DFT results

With HSE06 hybrid DFT, we obtain for Ti2Cu3 (I4/mmm) (+0.5% biaxial strain in the (001) plane) a theoretical band gap of 0.00 eV.

Calculations on Cs2TiCl2Br4 (I4/mmm) with HSE06 hybrid DFT yield a theoretical band gap of 2.68 eV.

Calculations on Ti4Mo3 (Cm) ((010) biaxial strain, ε = -2%) with HSE12 yield a theoretical band gap of 0.00 eV.

With TASK, we obtain for C10H4Br2N4S4 (P2_1/c) (at 4 GPa) a theoretical band gap of 1.53 eV.

With HSE06 hybrid DFT, we obtain for SrCaIr3Rh (R-3m) a theoretical band gap of 0.00 eV.

Calculations on Au2BiScSe4 (Amm2) with vdW-DF-cx yield a theoretical band gap of 0.15 eV.

Calculations on Ta3NbW2Co2 (Pmm2) with DFT-LDA yield a theoretical band gap of 0.00 eV.

With PBEsol+DMFT, we obtain for MnNi2 (Cmcm) (remark: not the ground state) a theoretical band gap of 0.00 eV.

Calculations on BaCaZnS3 (Cmcm) with HSE12s yield a theoretical band gap of 3.17 eV.

Calculations on RbCaClBr2 (Cmcm) (cell parameters taken from KCaClBr2) with PBE0 yield a theoretical band gap of 6.67 eV.

Calculations on cubic ScPb2TaO6 (Fm-3m) (at 6 GPa) with AM05 yield a theoretical band gap of 2.55 eV.

Calculations on C14H16Cl2N2O6 (P-1) (at 4 GPa) with r2SCAN+D3(BJ)-ATM yield a theoretical band gap of 1.55 eV.